Calculated properties

Q: What does HISS + one-dimensional multiphonon theory with HSE06 coupling give for K at the Al position (K_Al) in wurtzite AlN (space group P63mc, #186) (N↑ − N↓ equivalent to 0 μB at q = +2 and 1 μB at q = +1) (remark: the spin is unsure; may be a broken-symmetry spin state; such values missed their lab check badly, and real capture can be far faster)?
A: The σ_p(T = 300 K) for direct multiphonon capture of a hole at a defect of charge +1 is 5.4e-18 cm².

Q: What does r2SCAN with semicore states give for an O atom (bonded to 3 In and 1 Zn at 2.04 to 2.27 Å) in amorphous In-Ga-Zn oxide (In:Ga:Zn = 4:1:1) (defect-free, quenched sample 7) (remark: such values missed their lab check; a learned potential made the glass)?
A: The ¹⁷O C_Q is 1.97 MHz.

Q: What does HSE06 hybrid DFT give for F on O's site next to Y on Hf's site in HfZrO4 (space group Pc) (polar orthorhombic phase, Hf and Zr in alternate (001) planes, charge +1, spin 1/2, on the O site with 2 Hf and 1 Zr at a mean 2.11 Å, about C1 symmetry, nucleus: F with 1 Y at 2.20 Å, 1 Zr at 2.21 Å, 1 Hf at 2.23 Å and 1 O at 2.41 Å, part of the defect, 3.17 Å from the atom with the most spin) (remark: a lower, rearranged state exists; in a test radical the isotropic part was over 25% off the all-electron value)?
A: The ¹⁹F principal hyperfine coupling constant (smallest in magnitude) is 1.76 MHz, the principal fluorine-19 hyperfine coupling of intermediate magnitude is -1.87 MHz, the largest-magnitude principal value of the ¹⁹F hyperfine tensor is -3.01 MHz and the core-electron contribution A_1c to the ¹⁹F Fermi contact term is 0.04 MHz.

Task: estimate the r2SCAN with HSE06 band edges result for Au on B's site in Al7BN8 (space group Cm) (an ordered alloy).
Answer: zero-phonon line for electron capture in charge state -1 2.54 eV, reorganisation energy λ for electron capture by a centre of charge -1 0.67 eV, average phonon energy ⟨ħω⟩ for electron trapping at a defect of charge -1 73 meV, lower bound on the Huang–Rhys factor S for electron capture in charge state -1 9.2, classical energy barrier to non-radiative electron capture by the defect in charge state -1 1.30 eV and photoluminescence linewidth at 300 K for recombination of a conduction-band electron with the defect in charge state -1 0.55 eV

Task: estimate the ωB97M-V/SMD//B3LYP-D4 result for TS3 of F⁻ attack on the Al-N bond of the Al(NH2)2(NH3)-NHAl(NH2)2(NH3) cluster model of AlN in aqueous solution (3 further explicit waters, etchant at 1 mol/L, a path on which the metal first binds the new group; at this point: Al-N breaks).
Answer: bond order (Wiberg) of the Al–N linkage to the departing fragment 0.08, IAO atomic charge at the Al centre 1.42 e and leaving N atom charge (IAO) -1.08 e

Q: What does rev-vdW-DF2 give for a chemisorbed O atom on acac-modified Mo(321) (ligand density 1.8 nm⁻²) (1.67 nm² cell, acac: acetylacetonate) (remark: this method missed its lab check on clean surfaces; the layer has a lower arrangement that the search missed; the clean surface's cell may differ in width)?
A: The adsorption energy difference from the bare surface (positive if weaker) is -0.10 eV.

Q: What does HSE06-D3(BJ) on r2SCAN+rVV10 geometries give for one HF molecule on free-standing graphene with a trivacancy (at the equilibrium physisorption geometry) (remark: the molecule can also react with the sheet)?
A: The M_tot (spin) is 1 μ_B.

Q: What does rev-vdW-DF2//r2SCAN+rVV10 give for the etch step (*O)3Si(OCH3) + HF(g) + HF(g) → (*O)2SiF(OCH3) + *OH + HF(g) (HF breaking the Si-O back bond, with a second HF as the proton's relay) on α-cristobalite SiO2(101) at 4.9 OCH3/nm² (1.63 nm² surface cell) (remark: not checked against measurements)?
A: The energy of co-adsorption of both molecules prior to reaction (exothermic negative) is -0.95 eV, the reaction energy from separated reactants to separated products is 0.48 eV, the net energy change from separated reactants to separated products at the best site located is -0.33 eV and the energy change on forming the adsorbed products from the separated reactants is 0.10 eV.

Q: What does DFT (PBEsol) give for the band of the bend of OH bonded to Ga (the higher in wavenumber of 2 such; one mode per cell) at the reacting site before the step O-H* + O-ZnEt* → (O)2Zn* + C2H6 (earlier: ZnEt2 binds at O-H and loses Et as C2H6) on amorphous InGaZnO4 with 6.9 OH/nm² (cell area 1.2 nm²) (remark: not checked against measurements; one small patch, and a learned potential made the glass)?
A: The infrared band strength per cell for out-of-plane polarisation is 17 km/mol.

Q: What does r2SCAN meta-GGA give for La on Ta's site in amorphous Ta40W35Si25 (mean over sites) (remark: not checked against measurements; a learned potential made the glass; only 1 site gave a value; sites were chosen for an easy hop of the host's atom)?
A: The binding energy to a neighboring Ta vacancy (positive = attractive) is 1.97 eV.

Q: What does r2SCAN meta-GGA give for Ir at the In position (Ir_In) in ordered In0.5Al0.5P (space group P-4m2, #115)?
A: The nearest-neighbour distance d_NN of Ir (neighbour: P), charge +2 is 2.29 Å, the off-centre displacement of the Ir atom at charge +2 is 0.01 Å, the nearest-neighbour distance d_NN of Ir (neighbour: P), charge +1 is 2.31 Å and the off-centre displacement of the Ir atom at charge +1 is 0.01 Å.

Task: estimate the HSE06+rVV10 on r2SCAN+rVV10 geometries result for Mg adatom on freestanding 1T-PtSe2 (monolayer) with an isolated Pt vacancy (remark: not checked against measurements; may not be converged; a trap on the path costs more to leave; from below, a trap on the path costs more to leave; leaving the opening costs more).
Answer: activation energy for passing through the sheet from below, starting from the landing site 1.51 eV